Relaxed structures from a DFT study of AlI3 adsorbed on Al-terminated Al3Ti(110) precovered with 8.6 Br per nm²

They can include metastable forms and reference structures, such as a clean host or a free molecule. Learned potentials proposed many of the starting structures, and made any amorphous part.

A slab (Al67Br12I3Ti18), relaxed in rev-vdW-DF2 with the first 48 atoms held:
100
Lattice="10.842 0 0 -2.7105 12.9145 0 0 0 27.5" pbc="T T F"
Al 1.355 2.152 6
Al 4.066 2.152 6
Al 6.776 2.152 6
Al 9.487 2.152 6
Al -1.355 6.457 6
Al 1.355 6.457 6
Al 4.066 6.457 6
Al 6.776 6.457 6
Al -1.355 10.762 6
Al 1.355 10.762 6
Al 4.066 10.762 6
Al 6.776 10.762 6
Al 0 0 7.355
Ti 2.711 0 7.355
Al 5.421 0 7.355
Ti 8.132 0 7.355
Ti 0 4.305 7.355
Al 2.71 4.305 7.355
Ti 5.421 4.305 7.355
Al 8.132 4.305 7.355
Al 0 8.61 7.355
Ti 2.711 8.61 7.355
Al 5.421 8.61 7.355
Ti 8.131 8.61 7.355
Al 1.355 2.152 8.71
Al 4.066 2.152 8.71
Al 6.776 2.152 8.71
Al 9.487 2.152 8.71
Al -1.355 6.457 8.71
Al 1.355 6.457 8.71
Al 4.066 6.457 8.71
Al 6.776 6.457 8.71
Al -1.355 10.762 8.71
Al 1.355 10.762 8.71
Al 4.066 10.762 8.71
Al 6.776 10.762 8.71
Ti 0 0 10.066
Al 2.711 0 10.066
Ti 5.421 0 10.066
Al 8.132 0 10.066
Al 0 4.305 10.066
Ti 2.71 4.305 10.066
Al 5.421 4.305 10.066
Ti 8.132 4.305 10.066
Ti 0 8.61 10.066
Al 2.711 8.61 10.066
Ti 5.421 8.61 10.066
Al 8.131 8.61 10.066
Al 1.363 2.136 11.386
Al 9.481 2.132 11.416
Al 4.077 2.192 11.382
Al 9.487 6.43 11.368
Al 4.042 6.504 11.415
Al 6.757 6.468 11.357
Al -1.367 10.734 11.432
Al 1.36 10.77 11.369
Al 4.093 10.772 11.387
Al 6.766 2.164 11.549
Al 1.328 6.455 11.543
Al 6.78 10.752 11.538
Ti -0.04 4.282 12.745
Ti 5.387 4.384 12.741
Ti 8.201 8.565 12.748
Ti 8.135 0.007 12.821
Al 5.45 8.544 12.795
Ti 2.756 8.635 12.763
Al 0.034 8.722 12.805
Ti -0.013 12.904 12.801
Al 5.403 0.024 12.859
Al 2.698 4.303 12.897
Al 8.133 4.336 12.854
Al 8.118 12.902 12.939
Al 4.108 2.147 13.957
Al 1.198 2.251 13.983
Al -1.144 6.539 14.021
Al 6.932 6.481 14.042
Al 9.327 2.155 14.133
Al 4.185 10.736 14.058
Al 1.498 10.764 14.071
Al 4.219 6.358 14.187
Al -1.161 10.888 14.186
Al 6.883 0.913 14.948
Br 2.418 7.601 15.147
Al 6.443 11.941 15.112
Br 7.915 9.582 15.189
Br 5.752 3.339 15.288
Al 0.021 4.561 15.454
Br 2.63 1.139 15.703
Br 5.844 6.697 16.244
Br 0.421 10.462 16.262
Br 4.777 10.242 16.357
Br -0.957 6.646 16.518
Br 9.277 3.048 16.567
Br 2.059 4.441 16.784
Br 7.652 12.588 16.981
Br 6.223 0.519 17.124
I 2.397 7.784 19.012
Al 2.164 5.288 19.236
I 4.288 4.054 19.761
I -0.011 4.46 20.156

A slab (Al67Br12I3Ti18), relaxed in rev-vdW-DF2 with the first 48 atoms held:
100
Lattice="10.842 0 0 -2.7105 12.9145 0 0 0 27.5" pbc="T T F"
Al 1.355 2.152 6
Al 4.066 2.152 6
Al 6.776 2.152 6
Al 9.487 2.152 6
Al -1.355 6.457 6
Al 1.355 6.457 6
Al 4.066 6.457 6
Al 6.776 6.457 6
Al -1.355 10.762 6
Al 1.355 10.762 6
Al 4.066 10.762 6
Al 6.776 10.762 6
Al 0 0 7.355
Ti 2.711 0 7.355
Al 5.421 0 7.355
Ti 8.132 0 7.355
Ti 0 4.305 7.355
Al 2.71 4.305 7.355
Ti 5.421 4.305 7.355
Al 8.132 4.305 7.355
Al 0 8.61 7.355
Ti 2.711 8.61 7.355
Al 5.421 8.61 7.355
Ti 8.131 8.61 7.355
Al 1.355 2.152 8.71
Al 4.066 2.152 8.71
Al 6.776 2.152 8.71
Al 9.487 2.152 8.71
Al -1.355 6.457 8.71
Al 1.355 6.457 8.71
Al 4.066 6.457 8.71
Al 6.776 6.457 8.71
Al -1.355 10.762 8.71
Al 1.355 10.762 8.71
Al 4.066 10.762 8.71
Al 6.776 10.762 8.71
Ti 0 0 10.066
Al 2.711 0 10.066
Ti 5.421 0 10.066
Al 8.132 0 10.066
Al 0 4.305 10.066
Ti 2.71 4.305 10.066
Al 5.421 4.305 10.066
Ti 8.132 4.305 10.066
Ti 0 8.61 10.066
Al 2.711 8.61 10.066
Ti 5.421 8.61 10.066
Al 8.131 8.61 10.066
Al 1.372 2.136 11.399
Al 9.476 2.14 11.427
Al 4.084 2.182 11.372
Al -1.343 6.433 11.365
Al 4.039 6.503 11.406
Al 6.758 6.465 11.36
Al -1.365 10.723 11.435
Al 1.36 10.768 11.379
Al 4.091 10.775 11.397
Al 1.349 6.465 11.529
Al 6.781 10.756 11.544
Al 6.769 2.159 11.552
Ti 0 4.296 12.719
Ti 5.385 4.367 12.735
Ti 8.191 8.547 12.749
Ti 2.753 8.639 12.743
Ti 8.131 0.007 12.837
Al 8.147 4.324 12.847
Al 5.439 8.541 12.802
Al 0.023 8.676 12.819
Ti -0.008 12.889 12.812
Al 5.427 0.021 12.911
Al 2.702 4.31 12.882
Al 8.115 12.888 12.945
Al 4.036 2.131 13.941
Al 1.182 2.245 14.005
Al 6.896 6.448 14.044
Al -1.254 6.461 14.027
Al 9.381 2.194 14.139
Al 4.22 6.373 14.131
Al 1.488 10.744 14.079
Al 4.17 10.723 14.078
Al -1.178 10.855 14.184
Al 7.031 1.004 15.088
Al 0.833 5.116 15.1
Al 6.458 11.915 15.107
Br 2.373 7.527 15.178
Br 7.901 9.536 15.188
Br 5.639 3.304 15.272
Br 2.578 1.086 15.693
Br 5.829 6.662 16.246
Br 0.384 10.414 16.255
Br 8.807 2.772 16.41
Br 4.779 10.205 16.366
Br -0.842 6.45 16.489
Br 2.28 4.373 16.878
Br 5.937 0.362 17.029
Br 7.673 12.515 16.99
I 2.403 7.857 19.002
Al 2.171 5.376 19.321
I 4.239 4.162 20.045
I -0.066 4.544 20.061

A slab (Al67Br12I3Ti18), relaxed in rev-vdW-DF2 with the first 48 atoms held:
100
Lattice="10.842 0 0 -2.7105 12.9145 0 0 0 27.5" pbc="T T F"
Al 1.355 2.152 6
Al 4.066 2.152 6
Al 6.776 2.152 6
Al 9.487 2.152 6
Al -1.355 6.457 6
Al 1.355 6.457 6
Al 4.066 6.457 6
Al 6.776 6.457 6
Al -1.355 10.762 6
Al 1.355 10.762 6
Al 4.066 10.762 6
Al 6.776 10.762 6
Al 0 0 7.355
Ti 2.711 0 7.355
Al 5.421 0 7.355
Ti 8.132 0 7.355
Ti 0 4.305 7.355
Al 2.71 4.305 7.355
Ti 5.421 4.305 7.355
Al 8.132 4.305 7.355
Al 0 8.61 7.355
Ti 2.711 8.61 7.355
Al 5.421 8.61 7.355
Ti 8.131 8.61 7.355
Al 1.355 2.152 8.71
Al 4.066 2.152 8.71
Al 6.776 2.152 8.71
Al 9.487 2.152 8.71
Al -1.355 6.457 8.71
Al 1.355 6.457 8.71
Al 4.066 6.457 8.71
Al 6.776 6.457 8.71
Al -1.355 10.762 8.71
Al 1.355 10.762 8.71
Al 4.066 10.762 8.71
Al 6.776 10.762 8.71
Ti 0 0 10.066
Al 2.711 0 10.066
Ti 5.421 0 10.066
Al 8.132 0 10.066
Al 0 4.305 10.066
Ti 2.71 4.305 10.066
Al 5.421 4.305 10.066
Ti 8.132 4.305 10.066
Ti 0 8.61 10.066
Al 2.711 8.61 10.066
Ti 5.421 8.61 10.066
Al 8.131 8.61 10.066
Al 1.363 2.136 11.388
Al 9.479 2.131 11.415
Al 4.076 2.192 11.382
Al 9.487 6.43 11.367
Al 4.039 6.505 11.417
Al 6.756 6.469 11.357
Al -1.366 10.733 11.432
Al 1.362 10.77 11.37
Al 4.092 10.771 11.387
Al 6.765 2.164 11.55
Al 1.328 6.458 11.55
Al 6.78 10.753 11.536
Ti -0.039 4.279 12.746
Ti 5.388 4.384 12.741
Ti 8.201 8.566 12.746
Ti 8.134 0.006 12.819
Al 5.45 8.544 12.795
Ti 2.756 8.636 12.771
Al 0.035 8.725 12.808
Ti -0.013 12.905 12.799
Al 5.402 0.02 12.855
Al 2.698 4.306 12.896
Al 8.134 4.336 12.852
Al 8.118 12.903 12.935
Al 4.116 2.145 13.953
Al 1.196 2.254 13.983
Al -1.136 6.536 14.016
Al 6.936 6.481 14.039
Al 9.323 2.15 14.132
Al 4.184 10.734 14.06
Al 1.495 10.764 14.077
Al 4.222 6.365 14.182
Al -1.164 10.896 14.188
Al 6.879 0.905 14.947
Al 6.446 11.942 15.106
Br 2.432 7.599 15.182
Br 7.921 9.576 15.186
Br 5.755 3.34 15.287
Al 0.006 4.534 15.456
Br 2.631 1.149 15.686
Br 5.867 6.693 16.244
Br 0.423 10.485 16.274
Br 4.785 10.245 16.359
Br -0.972 6.645 16.501
Br 9.266 3.035 16.575
Br 2.026 4.487 16.826
Br 7.665 12.59 16.963
Br 6.203 0.516 17.118
Al 1.923 4.004 19.377
I 2.245 1.51 19.467
I -0.344 4.839 20.041
I 3.933 5.385 19.965

A slab (Al67Br12I3Ti18), relaxed in rev-vdW-DF2 with the first 48 atoms held:
100
Lattice="10.842 0 0 -2.7105 12.9145 0 0 0 27.5" pbc="T T F"
Al 1.355 2.152 6
Al 4.066 2.152 6
Al 6.776 2.152 6
Al 9.487 2.152 6
Al -1.355 6.457 6
Al 1.355 6.457 6
Al 4.066 6.457 6
Al 6.776 6.457 6
Al -1.355 10.762 6
Al 1.355 10.762 6
Al 4.066 10.762 6
Al 6.776 10.762 6
Al 0 0 7.355
Ti 2.711 0 7.355
Al 5.421 0 7.355
Ti 8.132 0 7.355
Ti 0 4.305 7.355
Al 2.71 4.305 7.355
Ti 5.421 4.305 7.355
Al 8.132 4.305 7.355
Al 0 8.61 7.355
Ti 2.711 8.61 7.355
Al 5.421 8.61 7.355
Ti 8.131 8.61 7.355
Al 1.355 2.152 8.71
Al 4.066 2.152 8.71
Al 6.776 2.152 8.71
Al 9.487 2.152 8.71
Al -1.355 6.457 8.71
Al 1.355 6.457 8.71
Al 4.066 6.457 8.71
Al 6.776 6.457 8.71
Al -1.355 10.762 8.71
Al 1.355 10.762 8.71
Al 4.066 10.762 8.71
Al 6.776 10.762 8.71
Ti 0 0 10.066
Al 2.711 0 10.066
Ti 5.421 0 10.066
Al 8.132 0 10.066
Al 0 4.305 10.066
Ti 2.71 4.305 10.066
Al 5.421 4.305 10.066
Ti 8.132 4.305 10.066
Ti 0 8.61 10.066
Al 2.711 8.61 10.066
Ti 5.421 8.61 10.066
Al 8.131 8.61 10.066
Al 4.059 2.148 11.374
Al 6.764 2.2 11.402
Al 9.485 2.165 11.351
Al 4.061 6.457 11.378
Al 6.784 6.46 11.383
Al -1.35 10.752 11.368
Al 1.375 10.753 11.373
Al 1.375 2.111 11.513
Al 1.375 6.428 11.516
Al 9.47 6.431 11.517
Al 4.059 10.792 11.514
Al 6.792 10.791 11.502
Ti 8.159 0.071 12.678
Ti 0.02 4.21 12.702
Al 8.141 4.243 12.846
Ti 5.44 4.354 12.848
Al -0.005 8.597 12.827
Ti 2.717 8.623 12.766
Al 5.42 8.631 12.838
Ti 8.121 8.624 12.766
Ti 0.026 12.838 12.784
Al -2.692 12.913 12.844
Al 5.432 0.049 12.861
Al 2.743 4.275 12.858
Al 4.064 2.142 13.934
Al 9.608 2.107 14.043
Al 4.035 6.478 14.049
Al -1.394 10.768 14.039
Al 1.39 10.762 14.039
Al 6.909 2.09 14.124
Al 6.836 6.455 14.058
Al 1.235 2.875 14.73
Br -0.084 5.63 14.857
Al 1.646 7.623 14.922
Al 9.158 7.658 14.948
Al 3.794 9.708 14.903
Al 7.035 9.716 14.894
Br 5.416 11.771 14.935
Br 2.53 0.827 15.415
Br 5.267 3.408 15.683
Br 8.481 2.176 16.251
Br 7.678 6.196 16.439
Br 3.159 6.258 16.417
Br -2.287 11.113 16.384
Br 2.281 11.14 16.39
Br -0.004 8.345 16.718
Br 5.424 8.992 16.713
Br 1.048 3.474 17.141
I 4.183 1.422 18.86
Al 1.832 2.256 19.257
I 0.095 0.461 19.53
I 1.668 4.244 20.771

A slab (Al66Br12Ti18), relaxed in rev-vdW-DF2 with the first 48 atoms held:
96
Lattice="10.842 0 0 -2.7105 12.9145 0 0 0 27.5" pbc="T T F"
Al 1.355 2.152 6
Al 4.066 2.152 6
Al 6.776 2.152 6
Al 9.487 2.152 6
Al -1.355 6.457 6
Al 1.355 6.457 6
Al 4.066 6.457 6
Al 6.776 6.457 6
Al -1.355 10.762 6
Al 1.355 10.762 6
Al 4.066 10.762 6
Al 6.776 10.762 6
Al 0 0 7.355
Ti 2.711 0 7.355
Al 5.421 0 7.355
Ti 8.132 0 7.355
Ti 0 4.305 7.355
Al 2.71 4.305 7.355
Ti 5.421 4.305 7.355
Al 8.132 4.305 7.355
Al 0 8.61 7.355
Ti 2.711 8.61 7.355
Al 5.421 8.61 7.355
Ti 8.131 8.61 7.355
Al 1.355 2.152 8.71
Al 4.066 2.152 8.71
Al 6.776 2.152 8.71
Al 9.487 2.152 8.71
Al -1.355 6.457 8.71
Al 1.355 6.457 8.71
Al 4.066 6.457 8.71
Al 6.776 6.457 8.71
Al -1.355 10.762 8.71
Al 1.355 10.762 8.71
Al 4.066 10.762 8.71
Al 6.776 10.762 8.71
Ti 0 0 10.066
Al 2.711 0 10.066
Ti 5.421 0 10.066
Al 8.132 0 10.066
Al 0 4.305 10.066
Ti 2.71 4.305 10.066
Al 5.421 4.305 10.066
Ti 8.132 4.305 10.066
Ti 0 8.61 10.066
Al 2.711 8.61 10.066
Ti 5.421 8.61 10.066
Al 8.131 8.61 10.066
Al 4.055 2.146 11.382
Al 6.766 2.2 11.396
Al 9.486 2.167 11.351
Al 4.06 6.455 11.378
Al 6.784 6.461 11.384
Al -1.348 10.751 11.366
Al 1.376 10.751 11.372
Al 1.372 2.113 11.508
Al 1.375 6.426 11.519
Al 9.471 6.431 11.518
Al 4.062 10.793 11.512
Al 6.792 10.791 11.499
Ti 8.168 0.072 12.676
Ti 0.029 4.208 12.713
Al 8.145 4.246 12.847
Al -0.007 8.597 12.827
Ti 2.716 8.624 12.768
Al 5.419 8.634 12.837
Ti 8.119 8.631 12.772
Ti 0.033 12.836 12.773
Al -2.688 12.907 12.837
Al 5.441 0.045 12.857
Al 2.739 4.264 12.87
Ti 5.44 4.355 12.854
Al 4.096 2.14 13.945
Al 9.641 2.112 14.035
Al 4.033 6.479 14.048
Al -1.39 10.777 14.038
Al 1.389 10.768 14.036
Al 6.922 2.096 14.113
Al 6.834 6.457 14.059
Al 1.194 3.035 14.889
Br -0.099 5.641 14.873
Al 1.641 7.626 14.916
Al 3.792 9.708 14.895
Al 7.032 9.733 14.888
Br 5.408 11.777 14.934
Al 9.149 7.673 14.95
Br 2.527 0.859 15.351
Br 5.259 3.393 15.737
Br 8.488 2.184 16.242
Br 3.138 6.259 16.417
Br -2.296 11.145 16.403
Br 2.276 11.155 16.399
Br 7.669 6.213 16.451
Br -0.01 8.367 16.718
Br 5.417 8.998 16.713
Br 1.128 3.338 17.203
